RuPtRh2Ni2 (C2/m) by SevenNet-0 (machine-learned potential) => aggregate shear-wave velocity VS 2.233 km/s, Debye temperature ΘD from the average sound velocity 316.8 K
monoclinic InGaAl4N6 (Cm) by HSE06@PBE => theoretical maximum gap around the Fermi energy 3.706 eV, theoretical HOMO-LUMO energy gap ΔEHL 3.706 eV
rhombohedral PbBrI (R3m), sheet, 3 monolayers by r2SCAN => theoretical band gap 2.8 eV
Li8SeS3O16 (P1) by PBE (remark: doubtful) => directionally averaged hole effective mass (harmonic mean) 7.888 m_e
rhombohedral Zn3S2Se (R3), In atom occupying a Zn lattice site (In_Zn) (site 4 of 4), substitution level 1/12 by LDA (remark: doubtful: the moment doesn't fit the electron count, so bands are partly filled on this k-mesh) => net spin magnetisation per cell 0.875 Bohr magnetons, highest spin magnetic moment among all atomic sites 0.365 Bohr magnetons
trigonal Ga6P5As (P3m1), neutral Ga-on-P antisite defect (Ga_P) (site 3 of 5), 36-site supercell by r2SCAN (remark: doubtful: the moment doesn't fit the electron count, so bands are partly filled on this k-mesh) => net spin magnetisation per cell 0.956 Bohr magnetons, highest spin magnetic moment among all atomic sites 0.122 Bohr magnetons
rhombohedral RbSbF6 (R-3), (11-20) face, 7.7 Å thick film by r²SCAN+D3(BJ)-ATM => theoretical band gap 6.4 eV
orthorhombic Ga3Al3P5As (Pmm2), Sn atom occupying a P lattice site (Sn_P) (site 1 of 3), substitution level 1/10 by LAK (remark: doubtful) => net spin magnetisation per cell 0.333 Bohr magnetons, highest spin magnetic moment among all atomic sites 0.110 Bohr magnetons
PdZnAl, (110) film, ca. 8 Å thick, outermost zinc exchanged for mercury by revPBE => E_vac − EF 3.9 eV
chalcopyrite CuAlS2 (I-42d), Si atom occupying an Al lattice site (Si_Al), substitution level 1/8 by PBE => energy of substitution 2.9 eV
monoclinic ordered Sn0.25Si0.25Ge0.5 (Pm), C atom occupying a Ge lattice site (C_Ge) (site 2 of 6), substitution level 1/12 by PBE => lattice constant a 7.126 angstrom, cell parameter along the b axis 4.103 angstrom, unit-cell parameter c 10.04 angstrom, mean dopant–neighbour distance over the 4 closest atoms 2.214 angstrom, relative change in volume per atom -4.960 %
trigonal Hf5ZrN6 (P-3m1) by r2SCAN => DOS within ~0.4 eV of EF 0.299 states/eV per atom
monoclinic BiSb7Te3Se3 (Cm) by LDA => ΔEf -0.1 eV atom⁻¹
hexagonal Mg2Hf3O8 (P6_3mc), In atom occupying a Mg lattice site (In_Mg) (4-fold site), substitution level 1/4 by mBJ (remark: doubtful) => net spin magnetisation per cell 1 Bohr magnetons, highest spin magnetic moment among all atomic sites 0.484 Bohr magnetons
zinc blende GaN (F-43m), (110) face, 9.5 Å thick film by MS2 => E_vac − E_VBM 5.9 eV [experiment: GaN (P63mc): ionisation energy = 7.5 eV (p-type; sum of electron affinity and band gap)]
orthorhombic LiAgF2 (Pmn2_1), (110) face, 8.5 Å thick film by PBE => E_vac − E_VBM 6.5 eV